Q: What does r2SCAN give for C on the O site (CO) (next to 2 Ta) in Sr$_{2}$TaNb$_{4}$O$_{9}$ in P4/mmm (1 in 18)?
A: The cell parameter a is 4.158 Å, the c lattice constant is 12.07 Å, the average bond length at the dopant site (2 nearest neighbors) is 1.989 Å and the volumetric strain based on volume per atom is 0.709 %.

Task: estimate the r2SCAN result for Ti on the Sc site (TiSc) (next to 12 Al, 3 La and 1 Sc) in LaSc$_{3}$Al$_{8}$ in Cm (1 in 9).
Answer: cell parameter a 9.385 Å, lattice constant b 5.422 Å, c lattice constant 9.504 Å, average bond length at the dopant site (16 nearest neighbors) 3.236 Å and volumetric strain based on volume per atom -0.835 %

Task: estimate the PBEsol result for ErNi4Cd in F-43m, No. 216.
Answer: cell parameter a 6.904 Å

Task: estimate the r2SCAN result for Nb on the W site (NbW) in ZrW$_{4}$O$_{12}$ in I4/mmm (1 in 8).
Answer: cell parameter a 7.635 Å, c lattice constant 7.323 Å, average bond length at the dopant site (6 nearest neighbors) 1.980 Å and volumetric strain based on volume per atom 0.311 %

Q: What does r2SCAN give for Ru substituting for Si in Zr2Si in I4/mcm (1 in 8)?
A: The cell parameter a is 6.593 Å, the c lattice constant is 5.373 Å, the average bond length at the dopant site (10 nearest neighbors) is 2.789 Å and the volumetric strain based on volume per atom is 0.321 %.

Q: What does r2SCAN give for In on the Si site (InSi) in Nb$_{4}$SiC$_{2}$ in Cmcm (1 in 6)?
A: The cell parameter a is 3.310 Å, the lattice constant b is 10.50 Å, the c lattice constant is 11.16 Å, the average bond length at the dopant site (6 nearest neighbors) is 2.707 Å and the volumetric strain based on volume per atom is 1.493 %.

Q: What does HSE06 give for Cd on the Zn site (CdZn) (site 6 of 8) in Zn$_{8}$S$_{5}$Te$_{3}$ in P3m1 (1 in 32)?
A: The cell parameter a is 4.043 Å, the c lattice constant is 26.44 Å, the average bond length at the dopant site (4 nearest neighbors) is 2.549 Å and the volumetric strain based on volume per atom is 0.746 %.

Q: What does PBEsol give for IrCoGe$_{2}$ in P4/mmm?
A: The cell parameter a is 2.900 Å, the c lattice constant is 6.265 Å, the ρ is 12.49 g/cm^3, the avg. NN distance r$_{NN}$ is 2.546 Å and the shortest interatomic distance is 2.510 Å.